crystal; symmetry; system; theory; remark; result
CrCuOS; Pm, #6; -; PET-OMat-S (machine-learned potential); -; cell volume per atom 14 Å³ per atom
GaInO3; Cm; -; PBEsol; -; reciprocal of the direction-averaged inverse hole effective mass 1.880 mₑ
RuPtPd2Si4; Pm; -; BLYP; -; heat of formation -0.4 eV/atom
WS2; -; atomically thin sheet; PBE; without LO-TO splitting; highest Γ-point phonon frequency 428 cm^-1